DFT results

- one Pt adatom at the triangular-microfaceted B step of the Co(0001) surface: transition-state theory on r²SCAN+rVV10 with RPBE's prefactor (remark: this method missed its lab check on barriers; the adatom is metastable, as it's lower once it enters or rearranges the surface) rate per path of hopping along the step's foot (25 °C) 67000 s⁻¹, rate per path of hopping along the step's foot (100 °C) 2e+06 s⁻¹, rate per path of hopping along the step's foot (250 °C) 9.4e+07 s⁻¹, rate per path of hopping along the step's foot (400 °C) 8e+08 s⁻¹
- amorphous In-Zn oxide (In:Zn = 2:1), In atom (bonded to 6 O; 2.83 Å from the defect) at interstitial H (charge -1; as a hydroxyl; nearest metals In at 2.4 Å, In at 2.5 Å, Zn at 2.6 Å, In at 2.7 Å and In at 2.8 Å): r²SCAN (remark: not checked against measurements; a learned potential made the glass; it may ionize in a larger cell; metals trap two of the electrons, and in HSE06 such forms are almost never as stable as charge +1; includes a lasting rearrangement of the glass; without the cell's charged background, about 0.2 eV higher per unit of positive charge; with the core hole its sign may differ) initial-state In 1s binding-energy shift (relative to its element's mean in the defect-free film) 0.07 eV, initial-state In 1s binding-energy shift (relative to the same atom without the defect) -0.02 eV
- adsorbate-free W (110) facet, C atom (bonded to H, 2 C and Pt, and to W of the surface) of intact adsorbed Pt(MeCp)Me3, at a coverage of 0.88/nm²: RPBE ΔSCF on r²SCAN+rVV10 geometries (remark: its lab check passed, but had no case like this; partly dissociated, with a bond stretched by over 18%; at best metastable, as a reacted form is lower) core-level C 1s binding energy (from the Fermi level, calibrated to one measured line) 284.19 eV
- gas-phase dissociation CoCp(PMe3) → Co(PMe3) + Cp: ωB97M-V//ωB97X-D3(BJ) (remark: not checked against measurements; a ground state's spin is unsure; spin-contaminated) bond dissociation energy at 0 K 3.93 eV
- Ge on Ni's site in amorphous Ni50Ta50, mean over sites: RPBE on r²SCAN geometries (remark: the same calculation in r2SCAN missed its lab check; a learned potential made the glass; only 2 sites gave a value; sites were chosen for an easy hop of the host's atom) activation energy of the vacancy hop relative to Ni's own (barrier difference less binding) -0.34 eV
- subsurface N interstitial at the Si-terminated TaSi2(10-12) surface, adsorbate density 9.8 N nm⁻² (10/cell), lowest-energy subsurface position of the weakest-bound atom for depths down to 2.15 Å, remaining adsorbates on the surface: rev-vdW-DF2 (remark: the layer reconstructs the surface, and other reconstructions may be lower; metastable, as a structure with a displaced host atom lies lower) vibrational frequency of N in the fixed host (lowest of three modes) 453 cm⁻¹, vibrational frequency of N in the fixed host (middle of three modes) 645 cm⁻¹, vibrational frequency of N in the fixed host (highest of three modes) 766 cm⁻¹
- α-cristobalite SiO2(101) with 4.9 single silanols per nm², band of the torsion of OH bonded to Hf (one mode per cell) at the reacting site before the step Hf-O-H* + SiMe3(NMe2) → Hf-O-SiMe3* + HNMe2 (earlier: HfCl4 binds at O-H and loses Cl as HCl, then H2O replaces the grafted group's Cl with OH, releasing HCl (three times)), 1.6 nm² cell: r²SCAN+rVV10 (remark: such values missed their lab check in r2SCAN+rVV10; less sure, as it couples to atoms that were held) harmonic wavenumber 448 cm-1, harmonic wavenumber with D in place of H 344 cm-1
- disilicon dinitride oxide (Cmc21, #36), diffusion of interstitial helium, path: the lowest for long-range travel along one line, charge 0: PBEsol (remark: not checked against measurements) lowest principal value of the saddle's elastic dipole less the ground state's orientation average (positive if it expands the crystal) -0.4 eV, middle principal value of the saddle's elastic dipole less the ground state's orientation average (positive if it expands the crystal) 0.1 eV, highest principal value of the saddle's elastic dipole less the ground state's orientation average (positive if it expands the crystal) 3.0 eV
- Rh(CO)2 adsorbed on Rh(111) precovered with 2.5 I per nm², 1.57 nm² cell: rev-vdW-DF2 (remark: this method missed its lab check on clean surfaces; a ligand is bound by another atom than usual; the clean surface's cell may differ in width) change in adsorption energy from the clean surface (positive if weaker) -0.01 eV
- amorphous-phase La2Si2O7, reaction Si-O + HCl → Si-Cl + H-O of one molecule with one Si-O bond, for one representative 1.66 Å Si–O bond, attacked Si coordinated by 4 O, leaving O by 2 Si, Si–O–Si angle 118°: PBE0-D3(BJ) on r²SCAN+rVV10 geometries (remark: the same calculation in r2SCAN+rVV10 missed its lab check on reaction energies; a learned potential made the glass; other bonds change too; the search is unsure in glasses with a metal; the molecule splits at another bond first) reaction energy (from the free gas and the empty glass, negative if favourable) 1.17 eV
- gas-phase reaction Al(CH3O)(CH3)2 + CH3OH → Al(CH3O)2(CH3) + CH4: r²SCAN-D4//ωB97X-D3(BJ) reaction enthalpy at 298 K -141.7 kJ/mol
- gas-phase dissociative ionization e⁻ + Pt(OH)(hfac) → Pt(OH)⁺ + hfac + 2 e⁻, hfac: hexafluoroacetylacetonato: ωB97M-V//ωB97X-D3(BJ) (remark: not checked against measurements) thermochemical threshold energy at 0 K 12.60 eV